First-principles data

CaS2 (calcium sulfide) (space group I4/mcm) | LDA | elastic Debye temperature: 470.2 K
RbKAgAs (rubidium potassium silver arsenide) (space group P21/m) | PBEsol | elastic Debye temperature: 169.5 K
AlPS2Se2 (space group C2) | PBEsol | elastic Debye temperature: 243.8 K
ordered YSc0.5In0.5N2 (space group I4/mmm) | PBEsol | elastic Debye temperature: 610.9 K
LiCu2SbS4 (space group I-42m) | SevenNet-l3i5 (machine-learned potential) | elastic Debye temperature: 252.6 K
ordered Mg0.8Zn0.2Se (space group I-4m2) | PBEsol | elastic Debye temperature: 245.5 K
ZnSiPSb (space group I212121) | PET-OMAD-S+D3(BJ) (machine-learned potential) | elastic Debye temperature: 323.6 K
ordered Na0.5Li1.5Te (space group P-4m2) | PBEsol | elastic Debye temperature: 230.6 K
Sc5Ru (space group C2/m) | PBEsol | elastic Debye temperature: 349.8 K
ordered BeZn0.5Hg0.5S2 (space group P-42m) | PBEsol | elastic Debye temperature: 350.6 K
intermetallic ZrIrCoAl (space group F-43m) | PBEsol | elastic Debye temperature: 371.4 K
intermetallic VPdAl2 (space group P4/mmm) | PBEsol | elastic Debye temperature: 457.8 K
Al3N2P (space group I-4m2) | HISS | elastic Debye temperature: 768.4 K
CaAg2Se2 (space group P-3m1) | vdW-DF2 | elastic Debye temperature: 206.3 K
LaAlSeS (space group Pm) | PET-MAD-S 1.6+D3(BJ) (machine-learned potential) | elastic Debye temperature: 321.0 K
SrMg5P4 (strontium magnesium phosphide) (space group P-3m1) | r2SCAN | elastic Debye temperature: 438.7 K